formula, space group, system, functional, remark, result, observed
Lu2AlGaO6, R3, -, GGA-PBE, -, ΔEf -2.92 eV per atom, -
Al5W, P6322, "V_{W}^{×}, 36-site supercell", r²SCAN+rVV10, -, electronic DOS in a window of about ±0.4 eV centered on the Fermi energy 0.246 states/eV per atom, -
wurtzite CdSe, -, -, HSE06@PBE, -, computed min. direct gap 1.461 eV, band gap 1.74 eV (hexagonal)
Cd2HgSeTe2, P3m1, -, Stillinger-Weber (force field), without LO-TO splitting, highest Γ-point phonon frequency 236 cm⁻¹, -
ReWS4, C2/m, "2D sheet, number of layers: 1", r²SCAN+D3(BJ), -, ΔEf -0.60 eV per atom, -
GaTlSSe, P3m1, "V_{Se}^{×} (next to 3 Tl), 32-atom supercell, referenced to the pure elements", r²SCAN+D3(BJ), doubtful: it includes the strain energy of another functional's geometry, E_f 1.31 eV, -
wurtzite SiC, -, "(10-10) facet, d_slab = 13.4 Å, hydrogen termination", PBE+rVV10L, doubtful: it includes the strain energy of another functional's geometry, surface energy referenced to the bulk and molecular H2 0.158 J/m2, -
MoWSi4, C2/m, "(100) facet, 8.1 Å thick film", GGA-PBEsol, -, E_vac − EF 4.61 eV, -
Sn2SSe, Pmn21, "(100) facet, 6.2 Å thick film", HSE, -, E_vac − E_CBM 4.21 eV, -
Mo2WNb, Cmm2, -, GGA-PBE, -, frequency of the lowest Γ-point optical mode (negative values denote imaginary frequencies) 100.3 cm⁻¹, -
ScZrN2, P4/mmm, -, MACE-MPA-0 (machine-learned potential), -, V/N 11.8 Å³ per atom, -
In2SeS, Cm, "2D sheet, 2-layer-thick film", vdW-DF-cx, -, computed min. direct gap 1.263 eV, -
CaSr2O3, P-3m1, "-2.4% biaxial epitaxial strain on (0001), i.e. {111} referred to the cubic parent cell", PBE0, -, computed largest eigenvalue gap in the neighborhood of the Fermi level 5.551 eV; computed energy gap between occupied and unoccupied states 5.551 eV, -
GeSiO4, Pmn21, "(100) facet, 8.3 Å thick film", GGA-PBEsol, -, computed min. direct gap 1.166 eV, -
Na2Li2TaNb3O12, R3, -, GGA-PBEsol, -, "orientationally averaged effective hole mass (harmonic average) 2.646 mₑ; energy of mixing ΔE_mix (reference states: NaLiTa2O6 and NaLiNb2O6, both in space group R3) 1.280 meV/atom", -
GaLiS2, R3m, "(11-20) facet, 9.0 Å thick film", GGA-PBE, -, IP 5.95 eV, -
HfSrTe6, Amm2, "2D sheet, number of layers: 1", DFT-LDA, doubtful: it includes the strain energy of another functional's geometry, ΔEf -0.61 eV per atom, -
Al2Ga2InP5, Cm, -, HSE06@PBE, -, computed band gap 2.24 eV, -
NbW, Cmmm, -, GGA-PBEsol, -, V/N 16.4 Å³ per atom, -
Co4NbTa, F-43m, "Ti_{Ta}, substitution level 1/4", GGA-PBEsol, -, electronic DOS in a window of about ±0.4 eV centered on the Fermi energy 1.449 states/eV per atom; spin polarisation of the electronic states near the Fermi level -6.17 %, -
CoAl5, P2/m, "neutral Al vacancy (next to 8 Al and 4 Co), under +2% of biaxial strain in the (001) plane ({111} on the underlying cubic axes), 24-atom cell, Co-rich", GGA-PBE, -, E_f 0.46 eV, -
SnHfO4, Cmmm, -, GGA-PBEsol, -, computed min. direct gap 2.471 eV, -
thortveitite-type In2Ge2O7, C2/m, "(110) surface, 10.6 Å film", GGA-PBE, -, E_vac − E_CBM 5.88 eV, -
CrMoSiGe, P21, "(001) facet, 4.8 Å thick film", GGA-PBEsol, -, E_vac − EF 4.47 eV, -